DFT results

Crystal & Space group & System & Theory & Remark & Result \\
\hline
silicon dangling bond backed by one germanium, one oxygen and one silicon atom near the interface of HfO₂/SiO₂ on Si₀.₅Ge₀.₅(001) strained to the silicon lattice & - & 0.7 Å into the Si0.5Ge0.5 from interface 1, the upper (001) face of Si0.5Ge0.5 against SiO2, total charge 0, reaction: Si• + HF → Si-F + H & HSE06 + transition-state theory with a kT/h prefactor & one path at one site in one model; the released atom ends up bonded, not free; an end point may not be fully relaxed; not checked against measurements & order of magnitude, log10(k/s⁻¹), of the forward rate with zero-point vibrational energy correction at 125 °C 1.3; order of magnitude, log10(k/s⁻¹), of the forward rate with zero-point vibrational energy correction at 400 °C 6.3; log10(k_rev/s⁻¹) with zero-point energy correction at 125 °C -8.1; log10(k_rev/s⁻¹) with zero-point energy correction at 400 °C 0.7 \\
tetragonal SnO & - & Mo-for-Sn substitution & DD-RSH-CAM & an unsure finite-size correction; less sure for a partly filled d or f shell; a charge may not be stable; the host's gap may be too wide; this method missed its lab check & E(+/0) - E_VBM 0.05 eV; E_CBM - E(+/0) 0.45 eV \\
amorphous Ga-Zn-O with Ga:Zn = 1:1 & - & Zn atom (bonded to 5 O; 3.71 Å from the defect) at interstitial H (charge -1; as H on metal; nearest metals Zn at 1.6 Å, Ga at 2.6 Å, Zn at 2.6 Å, Zn at 3.0 Å and Ga at 3.1 Å) & HSE06 on r2SCAN geometries & such values missed their lab check; a learned potential made the glass; usually not the lowest form at this charge & C_Q (e²qQ/h) of ⁶⁷Zn 15.3 MHz \\
MgO & Fm-3m & recoiling O atom, bonded to 6 Mg, 184-atom cell at 0 K, kicked along [-0.24 -0.73 1], 37° from pointing at a bonded neighbour, on a line that passes 0.7 Å from the O atom 2.9 Å ahead, one trajectory after a recoil of 24.8 eV & PBEsol on r2SCAN geometries & not checked against measurements & stored defect energy after relaxation 9.19 eV \\
bare α-MoO3(010) & - & recoil ejection of O from the surface, kick along the outward normal to the O atom, which has 1 O-Mo bond to the surface and is outermost, 1.29 nm² cell at 0 K & r2SCAN & - & r(O–Mo) of the bond to the substrate prior to the kick 1.69 Å; q(O) of the kicked atom (Bader partitioning, before recoil) -0.60 e; pre-recoil average Bader net charge of the molybdenum atoms bonded to it 2.46 e \\
rutile cell of 8 TiO₂ formula units with substitution of 2 Y for Ti and 2 F for O & - & lowest arrangement found, stress-free, space group P1, the ideal rutile cell's axes a ≤ b, single domain at 0 K and fixed strain & PBEsol & the same calculation in r2SCAN+rVV10 missed its lab check; the rutile cell is partly reconstructed; undoped rutile TiO2 comes out much too soft & dielectric constant along c between fields of ±1 MV/cm 42.3; induced polarization P_ind at E = 1 MV/cm (along c, stiffer polarity) 3.63 μC cm⁻²; U_stored (1 MV/cm, E ∥ c, stiffer polarity) 1.80 J/cm³; ΔPc at 1 MV/cm (E ∥ c, softer sense) 3.67 μC cm⁻²; stored energy density W at E = 1 MV/cm (E ∥ c, softer sense) 1.83 J/cm³ \\
an isolated pair of neutral Zn and Ta atoms & - & lowest electronic state found, head-on collision, by centre-of-mass energy & scalar-relativistic Hartree-Fock & not checked against measurements & turning-point distance for a collision energy of 300 eV 0.869 Å; turning-point distance for a collision energy of 1000 eV 0.653 Å; turning-point distance for a collision energy of 3000 eV 0.4783 Å \\
Rh(C2H4)2Cp adsorbed on Si-terminated MnP-type RhSi(011) (axes b < a < c) & - & - & RPBE//rev-vdW-DF2 & the same calculation in rev-vdW-DF2 missed its lab check & formation energy (against Rh(C2H4)2Cp(g)) 0.36 eV; energy of formation from Rh(s), CH₄(g) and H₂(g) 11.72 eV \\
clean Cu(111) surface & - & O atom (in C5O5W; bonded to C; one of 5 alike) of reacted W(CO)6 (split into C5O5W (on Cu) and CO (on Cu)), coverage 1.14 per nm² & RPBE ΔSCF on r2SCAN+rVV10 geometries & its lab check passed, but had no case like this; other products may be lower; a charge-transfer final state, so the main line may lie higher & BE(O 1s) relative to the Fermi edge with single-line experimental calibration 532.38 eV \\
gas-phase ion-pair formation e⁻ + Hf(OEt)2 → Hf(OEt)⁺ + OEt⁻ + e⁻ & - & - & PBE0-D3(BJ)//ωB97X-D3(BJ) & not checked against measurements & thermodynamic threshold (T = 0 K) 9.54 eV \\
BC adsorption on Ni-terminated δ-Ni₂Si(100), axes ordered b < a < c & - & - & rev-vdW-DF2 & this method missed its lab check & formation energy E_f with respect to gaseous BH₃, CH₄ and H₂ 1.41 eV \\
perovskite-type KTaO₃ & - & (001) film at -2% biaxial strain, space group P4mm, pseudocubic axes a ≤ b & r2SCAN+rVV10 & not checked against measurements & lattice constant a 3.902 Å; lattice constant b 3.902 Å; lattice parameter c 4.049 Å; Vf.u. 61.66 Å³; mean metal–anion–metal bridging angle between octahedra 175.0 deg \\